DFT-LDA run on Ga3P2N, sheet finished: hole mass (harmonic mean over directions) = 0.613 m_e
DFT (PBEsol) run on Ba2ZrPbO6 (P4/mmm), on the lattice of Ba2ZrTiO6 (remark: doubtful) finished: hole mass (harmonic mean over directions) = 0.788 m_e
DFT (PBE) run on Hf2ZnMnO6 (R3, no. 146) (remark: doubtful) finished: hole mass (harmonic mean over directions) = 2.902 m_e
LAK run on Hf2Ba2N3H3 (P-4m2, no. 115) finished: hole mass (harmonic mean over directions) = 0.750 m_e
DFT (PBE) run on hafnia (P42/mnm, no. 136), on the lattice of TiO2 finished: hole mass (harmonic mean over directions) = 1.735 m_e
DFT (PBE) run on HgCdBr4, two-dimensional structure, +3.2% uniaxial strain in its plane, at right angles to a shortest lattice vector, other dimensions held (remark: doubtful) finished: hole mass (harmonic mean over directions) = 1.060 m_e
WC run on W2Se3Te, two-dimensional structure finished: hole mass (harmonic mean over directions) = 0.460 m_e
DFT (PBE) run on GeSiO4 (P2/c, no. 13) finished: hole mass (harmonic mean over directions) = 1.060 m_e
r2SCAN meta-GGA run on calcium bromide (Pnnm, no. 58), on the lattice of CaCl2 finished: hole mass (harmonic mean over directions) = 0.859 m_e
r2SCAN meta-GGA run on TiZrHf2O8 (I-42m, no. 121), -1% uniaxial strain along [110] finished: hole mass (harmonic mean over directions) = 1.670 m_e, energy relative to the unstrained cell = -0.293 meV/atom, uniaxial stress, positive in tension = 0.668 GPa
DFT (PBE) run on Cs5Cl4I (P4/mmm, no. 123) (remark: doubtful) finished: hole mass (harmonic mean over directions) = 1.181 m_e
DFT-LDA run on Ga2BAl3N6 (P31m, no. 157), -2% biaxial strain in the (0001) plane finished: hole mass (harmonic mean over directions) = 0.614 m_e
r2SCAN meta-GGA run on Sc2Cd3SnO8 (Cm) finished: hole mass (harmonic mean over directions) = 3.525 m_e
PBE+SOC run on B1 potassium fluoride (remark: doubtful) finished: hole mass (harmonic mean over directions) = 2.843 m_e
DFT (PBE) run on Zn5MgO6 (P3m1, no. 156), +2% biaxial strain in the (0001) plane finished: hole mass (harmonic mean over directions) = 0.665 m_e
DFT (PBEsol) run on SnHfCa2O6 (P4/mmm, no. 123) (remark: doubtful) finished: hole mass (harmonic mean over directions) = 1.323 m_e
DFT-LDA run on w-boron nitride, -0.75% biaxial strain in the (0001) plane finished: hole mass (harmonic mean over directions) = 0.699 m_e
rev-vdW-DF2 run on WMoS3Se (P3m1), +2% biaxial strain in the (0001) plane, other dimensions held finished: hole mass (harmonic mean over directions) = 0.650 m_e
BLYP run on Sn4Pt3PdTi4 (P-43m, no. 215), +2.25% shear strain between [110] and [001] finished: hole mass (harmonic mean over directions) = 0.819 m_e
optB88-vdW run on GeSi3O8 (Immm, no. 71) finished: hole mass (harmonic mean over directions) = 1.328 m_e
r2SCAN meta-GGA run on Sn2PbBaO6 (P4/mmm, no. 123), -3% uniaxial strain along [110] (remark: doubtful) finished: hole mass (harmonic mean over directions) = 1.422 m_e
GFN1-xTB (tight binding) run on MoW3Se8 (Imm2, no. 44), -3% uniaxial strain along [001] finished: hole mass (harmonic mean over directions) = 1.267 m_e
DFT (PBEsol) run on ZnMgO2 (Cm, no. 8), +1% biaxial strain in the (010) plane (remark: doubtful) finished: hole mass (harmonic mean over directions) = 0.877 m_e
PBE+D3(BJ) run on AlAuCl4 (C2/m, no. 12), at 2 GPa (remark: doubtful) finished: hole mass (harmonic mean over directions) = 2.536 m_e
r2SCAN meta-GGA run on Y3InAlN5 (Cm) finished: hole mass (harmonic mean over directions) = 0.631 m_e
r2SCAN meta-GGA run on Sn3HfO8 (Cmmm, no. 65) finished: hole mass (harmonic mean over directions) = 1.572 m_e
DFT (PBE) run on Rb3CuO2 (R-3c) (remark: doubtful) finished: hole mass (harmonic mean over directions) = 5.958 m_e
LDA+U run on Zn2MgO3 (Cmc21, no. 36) finished: hole mass (harmonic mean over directions) = 0.864 m_e
GFN1-xTB (tight binding) run on SnSi7C8 (Pm, no. 6), +1.5% shear strain between [010] and [100] finished: hole mass (harmonic mean over directions) = 1.132 m_e, energy relative to the unstrained cell = 1.014 meV/atom, shear stress = 1.881 GPa
DFT (PBEsol) run on Mg2Cd2SSeTe2 (Pmm2), +1% biaxial strain in the (001) plane, other dimensions held finished: hole mass (harmonic mean over directions) = 0.291 m_e
GLLB-SC run on aluminium chloride, two-dimensional structure, +1% biaxial strain in its plane (remark: doubtful) finished: hole mass (harmonic mean over directions) = 2.328 m_e
WC run on tungsten diselenide, two-dimensional structure, +0.5% biaxial strain in its plane finished: hole mass (harmonic mean over directions) = 0.417 m_e